Formula	Symmetry	System	Method	Remark	Result	experiment
Mg2SeTe	R3m	neutral Te vacancy, 52-atom cell	HSE06	-	calculated widest gap near the Fermi level 2.070 eV; calculated gap between filled and empty levels 2.070 eV	-
cupric selenate	P-1	substitutional hydrogen on the oxygen site (site 2 of 4), sublattice concentration 1/24	PBE0	-	calculated widest gap near the Fermi level 3.639 eV; calculated gap between filled and empty levels 3.639 eV; net spin moment of the cell 5 μB; largest spin moment on one atom 0.783 μB	-
delafossite CuInO2	R-3m	Mn substituting for Cu, 1 in 7	HSE06	doubtful: the moment doesn't fit the electron count, so bands are partly filled on this k-mesh	calculated widest gap near the Fermi level 1.088 eV; calculated gap between filled and empty levels 0.000 eV; net spin moment of the cell 4.25 μB; largest spin moment on one atom 4.221 μB	-
stannite CZGeSe	-	-	MN15	doubtful	calculated widest gap near the Fermi level 2.401 eV	Cu2ZnGeSe4 (phase not stated): band gap = 1.6 eV (direct)
ordered Cd0.25Zn0.75Se0.5Te0.5	R3m	-	r²SCAN-L	-	calculated widest gap near the Fermi level 0.863 eV; calculated gap between filled and empty levels 0.863 eV	-
AgCuCdSiS4	I-4	substitutional chlorine on the sulfur site, sublattice concentration 1/16	r2SCAN	-	calculated widest gap near the Fermi level 1.085 eV; calculated gap between filled and empty levels 0.000 eV	-
CaWO4	C2/c	neutral W interstitial, 24-atom cell	mTASK	-	calculated widest gap near the Fermi level 1.981 eV; calculated gap between filled and empty levels 1.786 eV	-
ordered GaSe0.75S0.25	Pmn21	neutral vacant sulfur site, 32-atom simulation cell	rVV10	-	calculated widest gap near the Fermi level 0.201 eV; calculated gap between filled and empty levels 0.201 eV	-